Calculated properties

| Formula | Case | Method | Remark | Result |
|---|---|---|---|---|
| SiO2(101) (α-cristobalite, single SiOH: 4.9 nm⁻²) | O atom (in a molecule with no bond to the surface; bonded to H and C; accepting 2 H bonds from O, donating an H bond to O) of intact adsorbed tBuOH, adsorbed at a surface density of 0.61 × 10¹⁴ per cm² | HSE06 ΔSCF on r²SCAN+rVV10 geometries | its lab check passed, but had no case like this | O 1s binding energy (referenced to the vacuum level of the adsorbate-free surface, calibrated to one measured line) 538.44 eV; O 1s BE shift from the substrate signal 0.49 eV |
| hydroxyl-terminated α-Al2O3(0001) at a bridging OH coverage of 15.3 nm⁻² | O atom (in CH3AlClO3; bonded to 2 O) of the adsorbed product of the step O-AlMeCl* + O3 → O-AlCl(CH2-OOOH)* (earlier: AlMe2Cl monomer binds at O-H and loses Me as CH4), adsorbed at a surface density of 0.73 × 10¹⁴ per cm² | PBEsol ΔSCF on r²SCAN+rVV10 geometries | its lab check passed, but had no case like this; the product may have lower forms; less sure, as electrons probably drifted into a level that the hole pulls down | O 1s binding energy (referenced to the vacuum level of the adsorbate-free surface, calibrated to one measured line) 538.95 eV; O 1s BE shift from the substrate signal 4.61 eV |
| hydroxylated monoclinic HfO2(-111), with 2.3 terminal OH, 2.3 bridging OH and 2.3 H2O per nm² | surface O atom (bonded to H and Hf, and to Si of the adsorbate; accepting an H bond from O, donating an H bond to Cl; 0.1 Å above the adsorbate-free surface's top heavy atom) beside reacted Si2Cl6 (split into Cl4Si2 (on O) and 2 × Cl (on Hf)), coverage 0.76 per nm² | PBEsol ΔSCF on r²SCAN+rVV10 geometries | its lab check passed, but had no case like this; other products may be lower | O 1s binding energy (referenced to the vacuum level of the adsorbate-free surface, calibrated to one measured line) 537.29 eV; O 1s BE shift from the substrate signal 2.40 eV |
| (0001) face of wurtzite-structure ZnO after hydroxylation, carrying 5.6 OH bridges per nm² | surface O atom (bonded to 3 Zn, and to Zn of the adsorbate; level with the adsorbate-free surface's top heavy atom) beside the adsorbed product of the step O-ZnEt* + N2O → O-Zn(OEt)* + N2 (earlier: ZnEt2 binds at O-H and loses Et as C2H6), adsorbed at a surface density of 0.92 × 10¹⁴ per cm² | HSE06 ΔSCF on r²SCAN+rVV10 geometries | its lab check passed, but had no case like this; the slab has an unscreened polarization field; the slab's own field lowers the top's lines by roughly 0.2 eV against the substrate's; the product may have lower forms | O 1s binding energy (referenced to the vacuum level of the adsorbate-free surface, calibrated to one measured line) 532.62 eV; O 1s BE shift from the substrate signal -0.49 eV |
| hydroxylated hexagonal La2O3(0001) surface at a coverage of 10.0 OH nm⁻² | surface O atom (bonded to H and 2 La, and to Al of the adsorbate; donating an H bond to O; 0.2 Å above the adsorbate-free surface's top heavy atom) beside the adsorbed product of the step O-H* + AlMe2Cl → O-AlMeCl* + CH4, adsorbed at a surface density of 0.83 × 10¹⁴ per cm² | HSE06 ΔSCF on r²SCAN+rVV10 geometries | its lab check passed, but had no case like this; one of several forms of this termination; the surface is metastable, as it has a lower form; the product may have lower forms; a little less sure, as it converged slowly | O 1s binding energy (referenced to the vacuum level of the adsorbate-free surface, calibrated to one measured line) 535.16 eV |